Simulation summary

Formula  Space group  System  Method  Remark  Electron band mass [m0]
HfSnO4  Pnc2  -  PBEsol  -  0.42
C₂₂H₁₄N₂O₂S  C2/c  under biaxial strain of +1.6% in the (100) plane, other dimensions fixed  r2SCAN+D3(BJ)  doubtful  4.05
sodium tin trichloride  Pm  -  LDA  -  0.81
ordered SrTe₀.₂₅Se₀.₇₅  Imma  -  LDA  -  0.35
CsZnP  P-6m2  -2.4% uniaxial strain along [1-100]  HSE06  -  0.23
Fr₂NiF₆  Fm3̄m  under biaxial strain of +1.5% in the (001) plane, other dimensions fixed  PBEsol  doubtful  5.47
C₄Cl₃CoO₄Ge  R3  2 GPa  optB88-vdW  doubtful: the cell isn't fully relaxed  2.29
SnPbCd2Br4I4  P-1  +1.5% biaxial strain in the (100) plane  rVV10  -  0.33